DFT results

PBEsol gives LaLuO3 (P3m1) (+1% biaxial strain in the (0001) plane) a strain perpendicular to the (0001) plane of -1.164 %.
PBE+D3(BJ) gives ZrTe2 (P-3m1) (biaxial ε∥ = +3%, (0001) plane) a strain perpendicular to the (0001) plane of -1.409 %.
PBE predicts that ZrSiC2 (R3m) (biaxial ε∥ = +4.5%, (0001) plane) has a strain perpendicular to the (0001) plane of -2.414 %.
PBEsol gives δ-WN (biaxial ε∥ = +3%, (0001) plane) a strain perpendicular to the (0001) plane of -2.123 %.
PBE gives In2CTe (R3m) (biaxial ε∥ = -1%, (0001) plane) a strain perpendicular to the (0001) plane of 0.497 %.
rev-vdW-DF2 gives TaWSe4 (P-6m2) (biaxial ε∥ = +1%, (0001) plane) a strain perpendicular to the (0001) plane of -0.373 %.
PBEsol predicts that PbFe2TiO6 (R3) (biaxial ε∥ = +0.5%, (0001) plane) has a strain perpendicular to the (0001) plane of -0.496 %.
PBE+D3(BJ) predicts that MoSeTe (P3m1) (biaxial ε∥ = -1.5%, (0001) plane) has a strain perpendicular to the (0001) plane of 0.654 %.
PBEsol predicts that Ba3Si6N4O9 (P3) (biaxial ε∥ = +1.5%, (0001) plane) has a strain perpendicular to the (0001) plane of -1.163 %.
PBEsol gives δ′-NbN (P63/mmc) (biaxial ε∥ = -1%, (0001) plane) a strain perpendicular to the (0001) plane of 0.559 %.
PBE+D3(BJ) predicts that GaBNP (P-6m2) (+2.4% biaxial strain in the (0001) plane) has a strain perpendicular to the (0001) plane of -0.122 %.
PBE gives Zr2NbO6 (P-3m1) (biaxial ε∥ = +2%, (0001) plane) a strain perpendicular to the (0001) plane of -2.558 %.
r²SCAN+D3(BJ) predicts that Mo3SnS8 (P-6m2) (biaxial ε∥ = -0.5%, (0001) plane) has a strain perpendicular to the (0001) plane of 0.180 %.
PBE predicts that NaSrP (P-62m) (biaxial ε∥ = -0.5%, (0001) plane) has a strain perpendicular to the (0001) plane of 0.235 %.
PBEsol gives InGa2Bi3 (P3m1) (biaxial ε∥ = -1.6%, (0001) plane) a strain perpendicular to the (0001) plane of 1.194 %.
r²SCAN+D3(BJ) predicts that AlB3N2P2 (P3m1) (biaxial ε∥ = -2.4%, (0001) plane) has a strain perpendicular to the (0001) plane of 0.065 %.
PBE predicts that ordered InAs0.5Sb0.5 (P3m1) (biaxial ε∥ = +2%, (0001) plane) has a strain perpendicular to the (0001) plane of -0.978 %.
r²SCAN+D3(BJ) predicts that trigonal Te (biaxial ε∥ = -1.6%, (0001) plane) has a strain perpendicular to the (0001) plane of 1.022 %.
rev-vdW-DF2 predicts that Ge2BiSbTe5 (R3m) (biaxial ε∥ = -1%, (0001) plane) has a strain perpendicular to the (0001) plane of 0.829 %.
PBE predicts that C14 Laves phase NbFe2 (P63/mmc) (+1% biaxial strain in the (0001) plane) has a strain perpendicular to the (0001) plane of -0.713 %.
PBEsol gives 21R-SiC (R3m) (biaxial ε∥ = +0.8%, (0001) plane) a strain perpendicular to the (0001) plane of -0.166 %.
PBE predicts that ordered Sn0.6Ge0.2Si0.2 (R3m) (biaxial ε∥ = -2%, (0001) plane) has a strain perpendicular to the (0001) plane of 1.073 %.
r2SCAN gives CdMgC2S6 (R-3) (biaxial ε∥ = -0.5%, (0001) plane) a strain perpendicular to the (0001) plane of 0.599 %.
r2SCAN gives Ga2AlPSb2 (P3m1) (biaxial ε∥ = +0.75%, (0001) plane) a strain perpendicular to the (0001) plane of -0.344 %.
r²SCAN+rVV10 gives h-BN (P63/mmc) (biaxial ε∥ = +0.5%, (0001) plane) a strain perpendicular to the (0001) plane of 0.097 %.
r²SCAN+D3(BJ) gives CuI (P3m1) (biaxial ε∥ = -1%, (0001) plane) a strain perpendicular to the (0001) plane of 0.361 %.
r2SCAN gives Cd3Hg3S5Se (P3m1) (biaxial ε∥ = -2%, (0001) plane) a strain perpendicular to the (0001) plane of 1.881 %.
PBEsol gives Sn2GeSeTe2 (P-3m1) (biaxial ε∥ = +0.8%, (0001) plane) a strain perpendicular to the (0001) plane of -1.208 %.
PBE+D3(BJ) predicts that 1T-SnSSe (biaxial ε∥ = +2.4%, (0001) plane) has a strain perpendicular to the (0001) plane of -2.711 %.
PBE predicts that ordered Cd0.125Zn0.875Te (R3m) (biaxial ε∥ = +1%, (0001) plane) has a strain perpendicular to the (0001) plane of -0.580 %.
r2SCAN predicts that Mo2Ru2CP3 (P3m1) (biaxial ε∥ = +0.75%, (0001) plane) has a strain perpendicular to the (0001) plane of -0.526 %.
r2SCAN gives Ga3AlO6 (R3) (+1.6% biaxial strain in the (0001) plane) a strain perpendicular to the (0001) plane of -1.057 %.